Within PBEsol, monoclinic Cd3PbSe4 [Cm] is found to have a Voigt–Reuss–Hill shear modulus of 10.36 GPa, a VRH Young's modulus of 28.21 GPa, a largest normal-mode wavenumber at the simulation cell's Brillouin-zone center of 195.2 cm^-1, an isotropic Poisson ratio (VRH) of 0.362, an aggregate compressional wave velocity V_P of 2.753 km/s and a polycrystalline shear wave velocity of 1.282 km/s.
triclinic Cu3Ga3O4S2 [P-1] was studied in SevenNet-0 (machine-learned potential), where its Voigt–Reuss–Hill shear modulus equals 26.32 GPa, its VRH Young's modulus equals 71.46 GPa, its largest normal-mode wavenumber at the simulation cell's Brillouin-zone center equals 627.7 cm^-1, its CuGaO2–CuGaS2 mixing energy (R-3m endmembers as reference) equals 66.68 meV atom⁻¹, its isotropic Poisson ratio (VRH) equals 0.357 and its aggregate compressional wave velocity V_P equals 4.649 km/s.
Within PET-MAD-S 1.6 (machine-learned potential), tetragonal Au2CsRbS4 [P4/m] is found to have a Voigt–Reuss–Hill shear modulus of 14.45 GPa, a VRH Young's modulus of 37.09 GPa, a largest normal-mode wavenumber at the simulation cell's Brillouin-zone center of 331.5 cm^-1, a RbAuS2–CsAuS2 mixing energy (P4/mbm endmembers as reference) of 1.563 meV atom⁻¹, an isotropic Poisson ratio (VRH) of 0.283 and an aggregate compressional wave velocity V_P of 2.957 km/s.
rhombohedral Hf2N4TiV [R-3m] was studied in SevenNet-l3i5 (machine-learned potential), where its Voigt–Reuss–Hill shear modulus equals 103.6 GPa, its VRH Young's modulus equals 273.9 GPa, its second-order elastic constant C11 equals 389.3 GPa, its second-order elastic constant C12 equals 203.2 GPa, its second-order elastic constant C13 equals 183.1 GPa and its second-order elastic constant C33 equals 382.4 GPa.
Within r2SCAN, cubic radium telluride [Fm-3m] is found to have a Voigt–Reuss–Hill shear modulus of 16.23 GPa, a VRH Young's modulus of 40.95 GPa, a second-order elastic constant C11 of 68.04 GPa, a second-order elastic constant C12 of 8.90 GPa, a second-order elastic constant C44 of 10.61 GPa and an isotropic Poisson ratio (VRH) of 0.262.
tetragonal Ca3Ga2O6 [I4/mmm] was studied in PBEsol, where its Voigt–Reuss–Hill shear modulus equals 44.57 GPa, its VRH Young's modulus equals 120.4 GPa, its second-order elastic constant C11 equals 184.8 GPa and its second-order elastic constant C12 equals 171.2 GPa.
tetragonal Fe3Mn3Ni4 [P4/mmm] was studied in PET-OMat-S (machine-learned potential), where its Voigt–Reuss–Hill shear modulus equals 84.77 GPa, its VRH Young's modulus equals 201.4 GPa, its second-order elastic constant C11 equals 247.3 GPa, its second-order elastic constant C12 equals -30.67 GPa, its second-order elastic constant C13 equals 87.81 GPa and its second-order elastic constant C33 equals 203.7 GPa.
tetragonal Ag2Al2Sr [I4/mmm] was studied in MACE-MPA-0 (machine-learned potential), where its Voigt–Reuss–Hill shear modulus equals 19.58 GPa, its VRH Young's modulus equals 52.26 GPa, its second-order elastic constant C11 equals 72.94 GPa, its second-order elastic constant C12 equals 37.77 GPa, its second-order elastic constant C13 equals 45.72 GPa and its second-order elastic constant C33 equals 70.72 GPa.
Within PET-OMAD-S (machine-learned potential), MgTi2C [P63/mmc] is found to have a Voigt–Reuss–Hill shear modulus of 57.61 GPa, a VRH Young's modulus of 142.5 GPa, a second-order elastic constant C11 of 227.4 GPa, a second-order elastic constant C12 of 60.83 GPa, a second-order elastic constant C13 of 29.58 GPa and a second-order elastic constant C33 of 145.9 GPa.
rhombohedral gallium fluoride [R-3m] was studied in PET-MAD-S 1.6 (machine-learned potential), where its Voigt–Reuss–Hill shear modulus equals 62.53 GPa, its VRH Young's modulus equals 161.2 GPa, its second-order elastic constant C11 equals 207.1 GPa, its second-order elastic constant C12 equals 72.41 GPa, its second-order elastic constant C13 equals 103.0 GPa and its second-order elastic constant C33 equals 176.9 GPa.
Within MACE-MPA-0 (machine-learned potential), hexagonal Al3CuLa3Pd2 [P-62m] is found to have a Voigt–Reuss–Hill shear modulus of 27.53 GPa, a VRH Young's modulus of 72.22 GPa, a second-order elastic constant C11 of 84.45 GPa, a second-order elastic constant C12 of 43.18 GPa, a second-order elastic constant C13 of 56.34 GPa and a second-order elastic constant C33 of 104.6 GPa.
orthorhombic CrIr2Mn3Ti6 [Amm2] was studied in PET-OMat-S (machine-learned potential), where its Voigt–Reuss–Hill shear modulus equals 77.45 GPa, its VRH Young's modulus equals 203.1 GPa, its largest normal-mode wavenumber at the simulation cell's Brillouin-zone center equals 336.1 cm^-1, its Ti6CrMn5–Ti6CrIr5 mixing energy (Cmmm endmembers as reference) equals -87.72 meV atom⁻¹, its isotropic Poisson ratio (VRH) equals 0.311 and its aggregate compressional wave velocity V_P equals 5.668 km/s.
monoclinic GePt4Si2SnZr4 [Pm] was studied in MACE-MPA-0 (machine-learned potential), where its Voigt–Reuss–Hill shear modulus equals 57.72 GPa, its VRH Young's modulus equals 155.0 GPa, its largest normal-mode wavenumber at the simulation cell's Brillouin-zone center equals 288.4 cm^-1, its Zr2Pt2GeSi–Zr2Pt2SnSi mixing energy (R3m endmembers as reference) equals 7.240 meV atom⁻¹, its isotropic Poisson ratio (VRH) equals 0.343 and its aggregate compressional wave velocity V_P equals 5.003 km/s.
tetragonal CoFeNb10 [I4/mmm] was studied in PET-OMat-S (machine-learned potential), where its Voigt–Reuss–Hill shear modulus equals 25.84 GPa, its VRH Young's modulus equals 73.96 GPa, its largest normal-mode wavenumber at the simulation cell's Brillouin-zone center equals 235.3 cm^-1, its Nb5Fe–Nb5Co mixing energy (P4/mmm endmembers as reference) equals 3.357 meV atom⁻¹, its isotropic Poisson ratio (VRH) equals 0.431 and its aggregate compressional wave velocity V_P equals 5.030 km/s.
hexagonal Al2CuTi6 [P-62m] was studied in PET-MAD-S 1.6 (machine-learned potential), where its Voigt–Reuss–Hill shear modulus equals 58.98 GPa, its VRH Young's modulus equals 150.8 GPa, its second-order elastic constant C11 equals 196.6 GPa, its second-order elastic constant C12 equals 82.06 GPa, its second-order elastic constant C13 equals 74.70 GPa and its second-order elastic constant C33 equals 166.7 GPa.
cubic IK2LaO6 [Fm-3m] was studied in SevenNet-0 (machine-learned potential), where its Voigt–Reuss–Hill shear modulus equals 46.32 GPa, its VRH Young's modulus equals 120.7 GPa, its second-order elastic constant C11 equals 193.1 GPa, its second-order elastic constant C12 equals 56.21 GPa, its second-order elastic constant C44 equals 35.51 GPa and its isotropic Poisson ratio (VRH) equals 0.302.
Within MACE-MPA-0 (machine-learned potential), Cs4Se2TeS3 [P1] is found to have a Voigt–Reuss–Hill shear modulus of 4.92 GPa, a VRH Young's modulus of 12.94 GPa, a largest normal-mode wavenumber at the simulation cell's Brillouin-zone center of 347.7 cm^-1, a Cs2SeS2–Cs2SeTe2 mixing energy (Cmc21 endmembers as reference) of 7.453 meV atom⁻¹, an isotropic Poisson ratio (VRH) of 0.316 and an aggregate compressional wave velocity V_P of 2.206 km/s.
orthorhombic CaIn2Ir [Cmcm] was studied in PET-MAD-S 1.6 (machine-learned potential), where its Voigt–Reuss–Hill shear modulus equals 29.60 GPa, its VRH Young's modulus equals 77.97 GPa, its isotropic Poisson ratio (VRH) equals 0.317, its aggregate compressional wave velocity V_P equals 3.590 km/s, its polycrystalline shear wave velocity equals 1.858 km/s and its elastic Debye temperature θ_D equals 219.8 K.
monoclinic BiPd4Pt [C2/m] was studied in PET-MAD-S 1.6 (machine-learned potential), where its Voigt–Reuss–Hill shear modulus equals 31.47 GPa, its VRH Young's modulus equals 88.23 GPa, its isotropic Poisson ratio (VRH) equals 0.402, its aggregate compressional wave velocity V_P equals 3.718 km/s, its polycrystalline shear wave velocity equals 1.505 km/s and its elastic Debye temperature θ_D equals 199.2 K.
tetragonal InPd2SiSr [P4/nmm] was studied in PET-OMat-S (machine-learned potential), where its Voigt–Reuss–Hill shear modulus equals 27.09 GPa, its VRH Young's modulus equals 73.00 GPa, its second-order elastic constant C11 equals 116.0 GPa, its second-order elastic constant C12 equals 47.47 GPa, its second-order elastic constant C13 equals 70.15 GPa and its second-order elastic constant C33 equals 115.3 GPa.
Within PET-OMAD-S (machine-learned potential), monoclinic Al2Mo2NbV3 [C2] is found to have a Voigt–Reuss–Hill shear modulus of 73.11 GPa, a VRH Young's modulus of 192.2 GPa, a largest normal-mode wavenumber at the simulation cell's Brillouin-zone center of 349.0 cm^-1, a V2MoAl–Nb2MoAl mixing energy (Ama2 endmembers as reference) of 8.243 meV atom⁻¹, an isotropic Poisson ratio (VRH) of 0.315 and an aggregate compressional wave velocity V_P of 6.184 km/s.
cubic CeS8Sn3 [Pm-3m] was studied in SevenNet-0 (machine-learned potential), where its Voigt–Reuss–Hill shear modulus equals 8.88 GPa, its VRH Young's modulus equals 25.58 GPa, its largest normal-mode wavenumber at the simulation cell's Brillouin-zone center equals 250.6 cm^-1, its isotropic Poisson ratio (VRH) equals 0.441, its aggregate compressional wave velocity V_P equals 4.245 km/s and its polycrystalline shear wave velocity equals 1.380 km/s.
Within MACE-MPA-0 (machine-learned potential), hexagonal Al3CuGa2Y3 [P-62m] is found to have a Voigt–Reuss–Hill shear modulus of 48.16 GPa, a VRH Young's modulus of 119.5 GPa, a second-order elastic constant C11 of 128.1 GPa, a second-order elastic constant C12 of 52.30 GPa, a second-order elastic constant C13 of 50.39 GPa and a second-order elastic constant C33 of 127.9 GPa.
Within PET-OMat-S (machine-learned potential), orthorhombic Sn2Sr3Zn2 [Immm] is found to have a Voigt–Reuss–Hill shear modulus of 18.62 GPa, a VRH Young's modulus of 46.95 GPa, an isotropic Poisson ratio (VRH) of 0.261, an aggregate compressional wave velocity V_P of 3.483 km/s, a polycrystalline shear wave velocity of 1.982 km/s and an elastic Debye temperature θ_D of 207.5 K.